Simulation summary

[AM05] Ta2NbCN2 (space group Ama2), on the lattice of Ta2VCN2: density of states within about 0.4 eV of the Fermi level = 0.240 states/eV per atom
[LDA] orthorhombic Au2CuNb3Zn6 (space group Cmmm): density of states within about 0.4 eV of the Fermi level = 0.413 states/eV per atom